LDA gives a free-standing 2D crystal of monoclinic arsenic triselenide (As2Se3) (P2_1/c) (layer number N = 1) an electron affinity (EA) of 4.1 eV.
r2SCAN gives the (10-11) surface of CaZn2Sb2 (P-3m1) (3.5 Å film) an electron affinity (EA) of 3.4 eV.